Simulation summary

Within r2SCAN, a Zn atom (bonded to 4 O; 3.63 Å from the defect) at an O vacancy (charge +2; the missing O was bonded to 1 Ga and 2 Zn; nearest metals Zn at 2.0 Å, Zn at 2.7 Å, Ga at 2.7 Å, Zn at 2.8 Å and Zn at 3.0 Å) in amorphous Ga-Zn mixed oxide with a molar Ga-to-Zn ratio of 1:5 (remark: not checked against measurements; a learned potential made the glass; includes a lasting rearrangement of the glass; without the cell's charged background, about 0.2 eV higher per unit of positive charge; with the core hole its sign may differ) is found to have a Zn 1s BE shift (initial state only) vs. mean Zn BE of the defect-free film of 0.18 eV and an initial-state contribution to the Zn 1s binding energy shift, referenced to the same atom with no defect present of 0.04 eV.